DFT results

tetragonal Be(OCN)2 (space group P-4m2) by r²SCAN+rVV10 => calculated Eg (direct) 5.22 eV
monoclinic BaBiO2I (space group C2/m) by r²SCAN+rVV10 => formation energy ΔEcp relative to the most competing phases 23 meV per atom
Cs2NiAs2 (space group Pmma) by r²SCAN => mass density 4.38 g/cc, formation energy ΔEcp relative to the most competing phases 42 meV per atom, E_coh per atom 2.85 eV atom⁻¹
monoclinic Zn2InCr3O8 (space group C2) by r²SCAN => mass density 5.79 g/cc, formation energy ΔEcp relative to the most competing phases 35 meV per atom, E_coh per atom 4.87 eV atom⁻¹
Al2WO6 (space group P-31m) by r²SCAN => mass density 6.62 g/cc, formation energy ΔEcp relative to the most competing phases 34 meV per atom, E_coh per atom 6.41 eV atom⁻¹
g-C3N4 (space group P-6m2) by r²SCAN+rVV10 => net magnetic moment μ 0.00 μ_B/atom
Y3Mg4Ga4 (space group Immm) by GGA-PBE => average volume per atom 22.1 Å^3/atom
cubic double perovskite Sr2CrTaO6 by r²SCAN => saturation magnetisation μ_0M_s 0.00 T